Simulation summary

W substituting for Co at the coincidence interface of Si-terminated CoSi2(111) with Ta-terminated WC-type TaN(0001), one solute atom per 0.86 nm², matched at 7:12 surface cells, rotated by 10.9°, TaN strained by -2.2% and -2.2% | r2SCAN (remark: not checked against measurements; an idealized interface, with no sites tried inside the TaN; the conductor would break within itself first) | free-surface segregation energy from its most stable form, off the lattice sites beside an empty Co site, in bulk CoSi2 (negative if bound) (solute on the TaN fracture surface) 0.69 eV